{"compound": "substitutional Co on Al sites at the (101)[010] symmetric tilt grain boundary of θ-phase CuAl2", "system": "one Al atom replaced by solute per 0.92 nm² of GB, 1.9 Å from the boundary plane", "method": "r2SCAN meta-GGA", "remark": "not checked against measurements; a lower structure of the clean boundary exists", "segregation energy from a substitutional site in bulk CuAl2 (negative if bound) [eV]": -0.15}